First-principles data

When MnCaSiS$_{4}$ (space group #23) is calculated with r2SCAN meta-GGA, the volume is 22.3 Å³ per atom.
When MgYGe (space group #139) is calculated with r2SCAN, with independent particles, the film's extinction coefficient k at 365 nm is 2.32 and the film's refractive index n at 365 nm is 2.97.
When Hg$_{2}$ScDy (space group #225) is calculated with r2SCAN, with independent particles, the film's extinction coefficient k at 193 nm is 1.80, the film's refractive index n at 193 nm is 0.96 and the thickness for an optical density of 3 at 193 nm is 63 nm.
When tin(II) selenide (SnSe) (space group #36) (carriers: holes, per-atom: 0.1) is calculated with r2SCAN meta-GGA (remark: the doped crystal may be unstable), the superconducting temperature with 0.1 holes per atom in r2SCAN is 5.1 K, the superconducting temperature by anisotropic theory with 0.1 holes per atom in r2SCAN is 5.1 K, the electron-phonon coupling λ with 0.1 holes per atom in r2SCAN is 1.06 and the logarithmic mean energy of the phonons that couple with 0.1 holes per atom in r2SCAN is 5.6 meV.
We ran r2SCAN+rVV10 on ordered Zr$_{0.75}$Ti$_{0.25}$O$_{2}$ (space group #4) and found that its density is 5.56 g/cm³, its energy above competing phases is 35 meV/atom and its cohesive energy is 7.47 eV/atom.
We ran r2SCAN meta-GGA on Ca$_{2}$Li$_{3}$N$_{2}$ (space group #166) and found that its shear modulus is 16 GPa and its Young's modulus is 43 GPa.
When WTeI (space group #216) (start: r²SCAN, carriers: electrons) is calculated with G0W0 from r2SCAN, with spin-orbit coupling where it matters, at 300 K, the density-of-states mass of the electrons by G0W0 is 3.67 mₑ.
We ran r2SCAN meta-GGA on Ca$_{2}$Sr$_{2}$As$_{2}$O (space group #139) and found that its bulk modulus is 57 GPa.
We ran DFT (PBEsol) on Ir5SiB2 (space group I4/mcm) and found that its volume is 11.9 Å³ per atom.
When the (203) surface of Pt3Zn2Ga (space group P4/mmm) is calculated with r2SCAN+rVV10, the surface energy is 1.74 J/m².
We ran r2SCAN meta-GGA on ordered LiGa$_{1.5}$Al$_{0.5}$AsTe$_{2}$ (space group #8) and found that its shear modulus is 18 GPa and its Young's modulus is 46 GPa.
We ran r2SCAN meta-GGA on β-brass (ZnCu) and found that its net magnetic moment is 0.00 μB per atom.
When PtPHS (space group #7) is calculated with r2SCAN meta-GGA, the volume is 17.2 Å³ per atom.
When Sn$_{7}$Te$_{3}$S$_{10}$Cl$_{8}$ (space group #1) is calculated with r2SCAN+rVV10, the formation energy is -0.67 eV per atom.
We ran r2SCAN+rVV10 on TaK$_{3}$SeS$_{3}$ (space group #161) and found that its static dielectric constant is 6.6.
When CoZnS$_{2}$ (space group #122) (temperature: 300) is calculated with Boltzmann equation in r2SCAN (remark: without scattering by spins), the mean lattice thermal conductivity in r2SCAN at 300 K is 35.6 W/(m K), the lattice thermal conductivity in its worst direction at 300 K by the Boltzmann equation in r2SCAN is 35.06 W/(m K) and the ratio of the best direction's lattice thermal conductivity to the worst's at 300 K by the Boltzmann equation in r2SCAN is 1.04.